W$_4$Ag [I4/mmm, No. 139] was studied in BEEF-vdW, where its calculated energy band gap equals 0.00 eV. Mg3BN3 [P4/mmm] (-1.2% uniaxial strain along [001]) was studied in mBJ, where its calculated energy band gap equals 1.01 eV.